[DFT-r2SCAN] Ag₅Cu₆Al (Cm, monoclinic), neutral vacancy on the silver sublattice (next to 5 Ag, 2 Al and 5 Cu), 36 atoms per supercell: DOS within ~0.4 eV of EF = 0.273 states/eV per atom
[DFT (LDA)] Ge₂SbS₃ (P2₁/m, monoclinic): DOS within ~0.4 eV of EF = 0.200 states/eV per atom
[v2-sregTM] MgFeBi₂O₆ (R3, rhombohedral): DOS within ~0.4 eV of EF = 0.378 states/eV per atom, spin polarization ratio near the Fermi energy = 19.29 %, maximum atom-resolved spin moment = 3.244 μB
[TM] W2C (Pbcn), Mo substituting for W, 1 in 16: DOS within ~0.4 eV of EF = 0.483 states/eV per atom